Computed values

Within GGA-PBEsol, Ni1 Pt1 Te2 in R3m ((0001) plane strained biaxially by +0.8%) is found to have a lattice strain Δd/d_0 of the (0001) planes of -1.023 %. Within GGA-PBEsol, ordered Ga0.5Al0.5N in P3m1 ((0001) plane strained biaxially by +2%) is found to have a lattice strain Δd/d_0 of the (0001) planes of -1.050 %. ordered W0.5Mo0.5Al5 in P312 ((0001) plane strained biaxially by +1%) was studied in GGA-PBEsol, where its lattice strain Δd/d_0 of the (0001) planes equals -0.428 %. Ca2 F6 Sr1 in P-3m1 ((0001) plane strained biaxially by -1.2%) was studied in GGA-PBEsol, where its lattice strain Δd/d_0 of the (0001) planes equals 1.162 %. W3TaS4Se4 in P3m1 (+0.8% biaxial strain in the (0001) plane) was studied in PBE+D3(BJ), where its lattice strain Δd/d_0 of the (0001) planes equals -0.254 %. Within r²SCAN, TiTaN2 in P3m1 (+2.4% biaxial strain in the (0001) plane) is found to have a lattice strain Δd/d_0 of the (0001) planes of -2.362 %. TiPdGe in P-62m (-3% biaxial strain in the (0001) plane) was studied in GGA-PBEsol, where its lattice strain Δd/d_0 of the (0001) planes equals 3.747 %. Hf3 S2 Se3 Te1 in P3m1 ((0001) plane strained biaxially by +1.2%) was studied in r2SCAN+D3(BJ), where its lattice strain Δd/d_0 of the (0001) planes equals -0.543 %. Within rev-vdW-DF2, Fe1 Nb1 S4 in P-6m2 ((0001) plane strained biaxially by +1.5%) is found to have a lattice strain Δd/d_0 of the (0001) planes of -0.720 %. Within GGA-PBE, ordered Sn0.125Ge0.625Si0.25 in R3m ((0001) plane strained biaxially by +1.5%) is found to have a lattice strain Δd/d_0 of the (0001) planes of -0.599 %. Within r²SCAN, ordered PbZr0.5Ti0.5O3 in R3m ((0001) plane strained biaxially by +1%) is found to have a lattice strain Δd/d_0 of the (0001) planes of -0.674 %. Within PBE+D3(BJ), ordered GaTe0.5Se0.5 in P-3m1 ((0001) plane strained biaxially by +2%) is found to have a lattice strain Δd/d_0 of the (0001) planes of -1.176 %. Within GGA-PBEsol, ordered Sn0.2Si0.8C in P3m1 ((0001) plane strained biaxially by +1.6%) is found to have a lattice strain Δd/d_0 of the (0001) planes of -0.381 %. Cr5 Te8 in P-3m1 ((0001) plane strained biaxially by -1%) was studied in GGA-PBE, where its lattice strain Δd/d_0 of the (0001) planes equals 1.160 %. Within GGA-PBEsol, C2 Si1 Ti1 in P3m1 ((0001) plane strained biaxially by +1%) is found to have a lattice strain Δd/d_0 of the (0001) planes of -0.602 %. Within GGA-PBE, ordered Mg0.2Zn0.8O in R3m ((0001) plane strained biaxially by -1.5%) is found to have a lattice strain Δd/d_0 of the (0001) planes of 1.177 %.